Simulation summary

BaSrCaRuO6 (F-43m) by LDA (remark: not the ground state; doubtful: the cell and its end members may not have kept one structure) → E_mix (ref. Ba2CaRuO6 and Sr2CaRuO6, both Fm-3m) 3.570 meV per atom
tetragonal Ru-Zn compound RuZn4 (110) (#87), 17.7 Å thin film by PBEsol → N(E) within ~0.2 eV of EF 0.380 states/eV per atom
Fe2B (I4/mcm), (100) surface, 5.0 Å film by PBEsol → mean nearest-neighbor separation 2.064 Å, geometric slab thickness excluding atomic radii 3.977 Å, shortest interatomic distance 2.055 Å
tetragonal Cs2Rb2OBr2 (#139), neutral v_Br center, 35 atoms per supercell by r2SCAN50 (remark: doubtful) → calculated largest energy gap near the Fermi level 2.146 eV